First-principles data

r²SCAN gives the (Mg_Hf + S_O) complex in monoclinic hafnium dioxide (charge +2, on the O site with 3 Hf at 2.04 to 2.14 Å, atom: Mg with 5 O at 1.94 to 2.17 Å, 1 S at 2.34 Å and 2 Hf at 2.75 to 2.84 Å, part of the defect) a Bader charge of Mg (ground state) of 1.64 e.

r²SCAN predicts that an extra Mg atom in amorphous W39Si23N38 (relaxed from the largest voids, mean over sites) (remark: a learned potential made the glass) has a Bader charge of Mg (at rest) of 1.68 e, a Bader volume of Mg (at rest) of 5.6 Å³, a magnetic moment of Mg (at rest) of 0 μB and a distance from Mg to its nearest atom (at rest) of 2.03 Å.